Simulation summary

Sr2AuN (Cmcm), (150) surface plane
functional: r2SCAN
surface energy: 0.56 J/m²